Simulation summary

* SrMoO4 (P21/m): HSE06 hybrid DFT theoretical band-gap energy 5.53 eV
* Cu<sub>2</sub>GaAlS<sub>4</sub> (I-4, tetragonal): RS-DDH theoretical band-gap energy 2.62 eV
* BaBi2O6 (P-31m): HSE06 hybrid DFT theoretical band-gap energy 2.76 eV [experimental value: band gap = 1.93 eV (PbSb2O6 type)]
* Ga<sub>3</sub>PSb<sub>2</sub> (P3m1, trigonal): HISS+SOC theoretical band-gap energy 0.00 eV